Calculations on the intermediate in the aqueous cleavage of the Ga-O bond of Ga(OH)2(H2O)-OSi(OH)3 (a cluster model of a silicate of Ga) by F⁻ (3 further explicit waters, etchant at 1 mol/L, a path on which the metal first binds the new group; at this point: with the bond whole and a new group other than water on the metal) with ωB97M-V/SMD//B3LYP-D4 yield a Wiberg bond index (WBI) for the Ga-O bond to the departing group of 0.62, a charge of the central Ga in Knizia's intrinsic atomic orbital scheme of 1.40 e, an intrinsic atomic orbital (IAO) charge of the departing oxygen of -1.03 e and a Ga-F WBO (newly formed bond) of 0.57. Calculations on the intermediate in the aqueous cleavage of the Ga-O bond of Ga(OH)2(H2O)-OGa(OH)2(H2O) (a cluster model of Ga2O3) by NH2OH (by its O) (3 further explicit waters, etchant at 1 mol/L, a path on which the metal first binds the new group; at this point: with the bond whole and a new group other than water on the metal) with ωB97M-V/SMD//B3LYP-D4 yield a Wiberg bond index (WBI) for the Ga-O bond to the departing group of 0.51, a charge of the central Ga in Knizia's intrinsic atomic orbital scheme of 1.37 e and an intrinsic atomic orbital (IAO) charge of the departing oxygen of -0.83 e. Calculations on GaCl₂(H₂O)-OGa(OH)₂(H₂O) in an aqueous medium (before any attack on the bond shown by the dash) with ωB97M-V/SMD//B3LYP-D4 yield a Wiberg bond index (WBI) for the Ga-O bond to the departing group of 0.47, a charge of the central Ga in Knizia's intrinsic atomic orbital scheme of 1.10 e, an intrinsic atomic orbital (IAO) charge of the departing oxygen of -0.81 e, a HOMO level of -10.901 eV and an E_LUMO (possibly a diffuse state) of 0.189 eV.